Calculations on Ca2Ir2Zn3Al [Cm] with r2SCAN meta-GGA yield a CIELAB lightness of 81, a CIELAB red-green coordinate a* of -1, a CIE b* of 1 and a chroma in the CIE L*a*b* colour space of 2.

Calculations on LaRu2SnP [P4/nmm, tetragonal] with r2SCAN meta-GGA yield a CIELAB lightness of 77, a CIELAB red-green coordinate a* of 2, a CIE b* of 5 and a chroma in the CIE L*a*b* colour space of 6.

Calculations on TiPd8Sb2 [Immm, orthorhombic] with r2SCAN meta-GGA yield a CIELAB lightness of 82, a CIELAB red-green coordinate a* of 0.00, a CIE b* of 2 and a chroma in the CIE L*a*b* colour space of 2.

Calculations on LaIrSn3 [I4mm, tetragonal] with r2SCAN meta-GGA yield a CIELAB lightness of 78, a CIELAB red-green coordinate a* of 1, a CIE b* of 0.00 and a chroma in the CIE L*a*b* colour space of 1.

With r2SCAN meta-GGA, we obtain for Ta7Nb5 [Immm, orthorhombic] a CIELAB lightness of 72, a CIELAB red-green coordinate a* of 6, a CIE b* of -4 and a chroma in the CIE L*a*b* colour space of 7.

Calculations on HfZr5 [P-62m, hexagonal] with r2SCAN meta-GGA yield a CIELAB lightness of 83, a CIELAB red-green coordinate a* of -2, a CIE b* of 2 and a chroma in the CIE L*a*b* colour space of 3.

Calculations on TmTiGe [P4/nmm, tetragonal] with r2SCAN meta-GGA yield a CIELAB lightness of 74, a CIELAB red-green coordinate a* of 1, a CIE b* of -5 and a chroma in the CIE L*a*b* colour space of 5.

Calculations on Ba2Pt4Ga3Sb [P-4m2] with r2SCAN meta-GGA yield a CIELAB lightness of 83, a CIELAB red-green coordinate a* of -4, a CIE b* of 13 and a chroma in the CIE L*a*b* colour space of 14.